In2Al2P3Sb (Cm) was studied in SevenNet-l3i5 (machine-learned potential), where its θ_D from elastic constants equals 311.1 K.